LDA on r2SCAN+rVV10 geometries run on m-HfO₂ (001) slab in vacuum (P21/c, 6 cation layers), 2×1 surface cell, unpassivated surfaces, 1 Be_Hf and 1 V_O per 53 Å² supercell, dopants in the first (outermost) cation layer (remark: the same calculation in r2SCAN+rVV10 missed its lab check; the doped film is only metastable with the dopants in the middle) finished: Be segregation energy relative to the film center, negative when favorable = -2.670 eV per Be
one-shot HSE06 on r2SCAN+rVV10 orbitals and geometries run on freestanding (100)-oriented Hf₀.₅Zr₀.₅O₂ thin film 6 cation layers thick, cut from the ferroelectric orthorhombic Pca2_1 phase, P ∥ c, alternating Hf/Zr planes, 1×2 supercell, unpassivated, 1 Be_Hf + 1 V_O per 51 Å² cell, dopants in the subsurface cation layer of the face with the lower pre-doping vacuum level (remark: the same calculation in r2SCAN+rVV10 missed its lab check; the doped film is only metastable; the doped film is only metastable with the dopants in the middle; includes a rearrangement of a face with the dopants in the middle) finished: Be segregation energy relative to the film center, negative when favorable = -1.892 eV per Be